Calculated properties

r2SCAN+D3(BJ) run on ordered Hf₀.₄Zr₀.₆Se₁.₄Te₀.₆ (#8), 2D form, number of layers: 1 finished: ionization potential = 5.17 eV
DFT (PBEsol) run on AlCd₂AgSe₄(100) surface (#121), thickness t = 6.0 Å finished: ionization potential = 5.75 eV
hybrid DFT (HSE06) run on Pb₂CaTe₃(112̄0) surface (#164), thickness t = 11.3 Å finished: ionization potential = 4.79 eV
hybrid DFT (HSE06) run on TiGeO₄(001) surface (#14), thickness t = 7.4 Å finished: ionization potential = 7.75 eV
HSE12s run on vacancy-ordered double perovskite cesium hafnium bromide(111) surface, thickness t = 6.2 Å finished: ionization potential = 7.23 eV
DFT-LDA run on post-perovskite magnesium metagermanate(110) surface (#63), thickness t = 5.4 Å finished: ionization potential = 6.03 eV
SG4 run on tetragonal zircon BVO(100) surface (#141), thickness t = 11.0 Å finished: ionization potential = 7.29 eV
r2SCAN+D4 run on Al₅InAs₆(100) surface (#5), thickness t = 18.3 Å finished: ionization potential = 5.54 eV
vdW-DF2 run on BaO (barium monoxide) (#194), (101̄0) slab, thickness t = 3.9 Å finished: ionization potential = 3.42 eV [experiment: BaO (Fm-3m): ionisation energy = 5 eV (photoemission threshold)]
MVS run on beta-NaFeO2-type lithium indium sulfide(100) surface, thickness t = 6.9 Å finished: ionization potential = 6.39 eV
SOGGA run on ordered Sn₀.₂₅Si₀.₂₅Ge₀.₅(101̄0) surface (#164), H-passivated thin film, t = 3.6 Å finished: ionization potential = 4.67 eV
DFT (PBEsol) run on ordered MgS₀.₂Se₀.₈(010) surface (#71), thickness t = 10.8 Å finished: ionization potential = 5.25 eV
DFT (r2SCAN) run on ordered Ga₀.₅Al₀.₅N(100) surface (#29), thickness t = 5.4 Å finished: ionization potential = 5.83 eV
r2SCAN+D3(BJ)-ATM run on Hg2ZnTe3 (P3m1), (11-20) surface, 6.7 Å film finished: ionization potential = 5.20 eV
SCAN+rVV10 run on AlInS₂Se (#36), 2D form, number of layers: 1 finished: ionization potential = 7.02 eV
r2SCAN+D3(BJ)-ATM run on ordered MgGe₀.₅Si₀.₅N₂(110) surface (#31), thickness t = 8.4 Å finished: ionization potential = 4.64 eV
DFT (PBEsol) run on BaSO4 (Pnma), (001) surface, 10.7 Å film finished: ionization potential = 6.71 eV
hybrid DFT (HSE06) run on GaAs (gallium(III) arsenide) (#136), (100) slab, thickness t = 13.8 Å finished: ionization potential = 5.46 eV [experiment: GaAs (F-43m): ionisation energy = 5.4 eV (single crystal, (100) face, 298 K, photoemission yield spectroscopy)]
DFT-LDA run on Ga₃In₃STe₅ (#8), 2D form, number of layers: 1 (remark: doubtful) finished: ionization potential = 5.33 eV
MS-PBEl run on Mg₃Bi₂ (magnesium bismuthide) (#167), (0001) slab, thickness t = 14.3 Å finished: ionization potential = 5.02 eV
r2SCAN+D3(BJ) run on ZnCN2 (I-42d), (110) surface, 6.2 Å film (remark: doubtful: the cells may differ in a second way, such as a distortion that only some of them made, so their differences needn't come from the stated change) finished: ionization potential = 6.39 eV
SOGGA run on Pb₂HgBr₄(001) surface (#12), thickness t = 21.7 Å finished: ionization potential = 6.40 eV
revTPSS run on AgBO2 (I-42d), (110) surface, 8.2 Å film finished: ionization potential = 5.56 eV
hybrid DFT (HSE06) run on AuYCaGe(110) surface (#216), thickness t = 5.0 Å finished: ionization potential = 3.41 eV
r2SCAN+D3(BJ)-ATM run on K₃OBr(100) surface (#127), thickness t = 18.2 Å finished: ionization potential = 1.50 eV
TASK run on Sn₂GeS₂Se₄, 2D form finished: ionization potential = 6.33 eV
DFT (r2SCAN) run on RbBaHgBi (F-43m), (110) surface, 8.9 Å film finished: ionization potential = 2.92 eV
DFT (r2SCAN) run on AuScBaS₃(010) surface (#11), thickness t = 5.9 Å finished: ionization potential = 4.71 eV
r2SCAN+rVV10 run on PtSSe (#164), 2D form, 3-layer (remark: doubtful) finished: ionization potential = 5.08 eV
hybrid DFT (HSE06) run on AgSbS2 (P2/c), (001) surface, 16.2 Å film finished: ionization potential = 5.35 eV
DFT (PBEsol) run on Tl₂BeGeTe₄(001) surface (#121), thickness t = 9.8 Å finished: ionization potential = 4.70 eV
hybrid DFT (HSE06) run on ordered In₀.₂Ga₀.₈As₀.₈Sb₀.₂(100) surface (#44), thickness t = 4.1 Å finished: ionization potential = 5.30 eV